Calculated properties

| formula | space group | system | theory | remark | result |
|---|---|---|---|---|---|
| La9AlSn2 | P4/mmm | In substituting for Sn, 1 in 4 | r2SCAN+D3(BJ)-ATM | - | DOS near E_F (about ±0.4 eV) 1.129 states/eV per atom |
| Ag1 Au1 Mg2 | No. 225 | (110) surface plane, slab thickness = 9.2 Å | HSE06 | - | calculated band gap E_g 0.00 eV |
| Ag2 Br3 Cs1 | No. 63 | chlorine-for-bromine substitution (Cl_Br) (4-fold site), 1/12 substitution | MACE-MPA-0 (machine-learned potential) | - | substitutional energy -0.12 eV |
| Ge6 Ta2 Ti1 | No. 21 | (001) surface plane, slab thickness = 13.5 Å | HSE06 | - | DOS near E_F (about ±0.2 eV) 0.529 states/eV per atom |
| Sn4 Ta1 Ti1 | No. 140 | - | WC | - | DOS near E_F (about ±0.4 eV) 0.661 states/eV per atom |
| Al2 Cu1 Ir1 Ru2 | No. 123 | gold-for-ruthenium substitution (Au_Ru), 1/8 substitution | SevenNet-0 (machine-learned potential) | - | substitutional energy -0.83 eV |
| La2 O2 Pd1 | No. 139 | - | r2SCAN | - | a 3.999 Å; lattice parameter c 12.92 Å; density ρ 6.689 g/cm³; mean nearest-neighbour distance 2.578 Å; minimum interatomic distance 2.360 Å |
| trigonal GeSb₄Te₇ | - | niobium-for-antimony substitution (Nb_Sb) (site 2 of 2), 1/16 substitution | r2SCAN | doubtful: it includes the strain energy of another functional's geometry | substitutional energy -0.32 eV |